According to r²SCAN+rVV10, ZnCl2 adsorption on clean Ia-3 In2O3(111) (non-dissociative adsorption, θ = 0.56 nm⁻²) has a net Bader charge of the adsorbate of -0.09 e and a change in vacuum level on adsorption of 0.59 eV.
According to r²SCAN+rVV10//rev-vdW-DF2, the Mo2N(001) slab (β phase, Mo/N termination) with MoF5 adsorbed (remark: the same calculation in rev-vdW-DF2 missed its lab check; may include the slab's own magnetism) has an adsorption energy E_ads (negative = bound) of -6.39 eV and a reaction energy of formation from solid molybdenum, gaseous HF and gaseous H2 of -7.24 eV.